Within r2SCAN on r2SCAN+rVV10 geometries, a surface Hf atom (bonded to 3 O and 4 F, and to O of the adsorbate; 2.1 Å below the adsorbate-free surface's top heavy atom) beside intact adsorbed MeOH on fluorinated monoclinic HfO2(-111) surface (18.3 F/nm²) (coverage 0.76 per nm²) (remark: the surface is metastable, as it has a lower form; a bond of the surface opens) is found to have a ground-state q_Bader(Hf) of 2.73 e and a Bader charge on core-ionised Hf, counting the hole's positive charge of 2.90 e.